| Formula | System | Method | Length of the Zr–F bond that is cleaved in the reaction [Å] | Mayer bond order of the Zr–F bond broken in the reaction | Length of the Al–C bond that is cleaved in the reaction [Å] | Mayer bond order of the Al–C bond broken in the reaction | Separation of the zirconium and carbon atoms between which the reaction forms a bond [Å] | Zr-C Mayer bond order (bond formed by the reaction) |
|---|---|---|---|---|---|---|---|---|
| an intermediate of the gas-phase ligand exchange Zr(CH3)2F2 + Al(CH3)3 → Zr(CH3)3F + Al(CH3)2F | singlet, with both the old and the new bonds | ωB97X-D3(BJ) | 2.17 | 0.36 | 2.07 | 0.71 | 2.49 | 0.43 |